{"formula": "MgO", "sg": "Fm-3m", "xc": "PBEsol", "Voigt-Reuss-Hill Poisson ratio ν_VRH": 0.187, "isotropic aggregate V_P [km/s]": 9.608, "v_t (polycrystal) [km/s]": 5.963, "elastic-constant Debye temperature T_D [K]": 929.8, "experimental value": "Poisson's ratio 0.175, longitudinal speed of sound 9.709 km/s (rock salt, 293 K, Hill average of single-crystal constants, resonance), transverse speed of sound 6.05 km/s (periclase, 298 K, isotropic aggregate (VRH)), Debye temperature 942 K (298 K, from elastic constants, sound velocities)"}
{"formula": "LaZrNi2", "sg": "Amm2", "xc": "HSE06", "electronic density of states near the Fermi level (within about 0.2 eV) [states/eV per atom]": 0.640, "average Fermi velocity [10⁵ m/s]": 4.089}
{"formula": "HfPbO₄", "sg": "Cmmm", "xc": "PBEsol", "elastic-constant Debye temperature T_D [K]": 394.8}
{"formula": "HfFe₅", "sg": "Cmmm", "xc": "r2SCAN", "density [g/cm^3]": 9.717, "mean nearest-neighbor separation [Å]": 2.496, "cell length a [Å]": 4.159, "unit-cell parameter b [Å]": 9.236, "c [Å]": 4.072, "average Fe-site bond length (12 nearest neighbors) [Å]": 2.677}
{"formula": "AlGaSi₂O₆", "sg": "P31m", "xc": "LDA", "calculated energy gap [eV]": 4.30}
{"formula": "Mn₂AuGe", "sg": "P4/mmm", "xc": "PBEsol", "isotropic aggregate V_P [km/s]": 4.582, "v_t (polycrystal) [km/s]": 2.365, "elastic-constant Debye temperature T_D [K]": 328.2}
{"formula": "Au₃CoNi₂O₆", "sg": "C2/m", "xc": "SevenNet-l3i5 (machine-learned potential)", "remark": "not the ground state", "G_VRH [GPa]": 31.16, "E_VRH [GPa]": 86.51, "maximum zone-centre vibrational frequency of the computational cell [cm⁻¹]": 584.3, "Voigt-Reuss-Hill Poisson ratio ν_VRH": 0.388, "isotropic aggregate V_P [km/s]": 4.137, "v_t (polycrystal) [km/s]": 1.769}
{"formula": "Ba₂RuAlO₆", "sg": "Fm3̄m", "xc": "HSE12", "remark": "not the ground state", "net spin moment [μ_B/atom]": 0.30}